{"compound": "a-SiO2 (4.1 OH/nm²)", "system": "reaction O-H* + Al(iBu)3 → O-Al(iBu)2* + isobutane (Al(iBu)3 = triisobutylaluminium) at a full inhibitor layer of (dimethylamino)trimethylsilane (bound by SiMe3(NMe2) + H* → SiC3H9* + C2H7N; 2.8 per nm²), 1.45 nm² cell, gas at 10 Pa", "method": "transition-state theory on r2SCAN+rVV10", "remark": "not checked against measurements; one patch of a glass that a learned potential made; the slab has a lower form; with estimated vibrations", "log10 of the rate constant of desorption of the gaseous product in s⁻¹ (250 °C)": 12.3, "log10 of the reaction probability per collision (250 °C)": -17.4}
{"compound": "HfO2(-111) (monoclinic, hydroxylated, terminal OH 2.3/nm², bridging OH 2.3/nm²)", "system": "reaction [C6H6N]* + MoCl5 → Cl* + [C6H6N]MoCl4 at a full inhibitor layer of aniline (bound by aniline + OH* → C6H6N* + H2O; 4.6 per nm²), 1.31 nm² cell, gas at 10 Pa", "method": "transition-state theory on optB88-vdW//r2SCAN+rVV10", "remark": "not checked against measurements; with estimated vibrations", "log10 of the rate constant of desorption of the gaseous product in s⁻¹ (400 °C)": 12.6}